a-InGaZnO₄ at a low density of 5.53 g/cm³, In atom (with a share of the trapped electrons; neighbours O at 2.07, 2.22, 2.32, 2.58 and 2.60 Å; nearest metal Ga at 2.69 Å; 1.82 Å from the defect) at an O vacancy (charge 0; the missing O was bonded to 2 In and 1 Ga; nearest metals Ga at 1.2 Å, In at 1.8 Å, In at 2.6 Å, Ga at 3.3 Å and Zn at 3.6 Å) / r2SCAN meta-GGA (remark: such values missed their lab check, which had only other elements; a learned potential made the glass) / ¹¹⁵In nuclear quadrupole coupling constant (C_Q): -376 MHz / EFG asymmetry parameter η: 0.67